Calculated properties

bixbyite indium sesquioxide (Ia-3), fluorine-nitrogen pair (F_O–N_O), defect charge 0, C1 point symmetry by PBEsol at r2SCAN's lattice → mean separation of the defect's nitrogen atom from 4 neighbouring indium atoms 2.136 Å, mean separation of the defect's fluorine atom from 3 neighbouring indium atoms 2.267 Å